First-principles data

| Compound | Case | Functional | Remark | Initial-state contribution to the Ga 1s binding energy shift from the average over Ga atoms in the defect-free film [eV] | Initial-state gallium 1s core-electron binding energy minus that of the same atom without the defect [eV] |
|---|---|---|---|---|---|
| low-density non-crystalline InGaZnO₄ (mass density 5.24 g/cm³) | Ga atom (bonded to 4 O; 2.92 Å from the defect) at interstitial H (charge +1; as a hydroxyl; nearest metals Ga at 2.5 Å, Ga at 2.6 Å, Zn at 2.6 Å, In at 2.7 Å and Ga at 2.9 Å) | r2SCAN | not checked against measurements; a learned potential made the glass; without the cell's charged background, about 0.2 eV higher per unit of positive charge; with the core hole its sign may differ | 0.28 | 0.30 |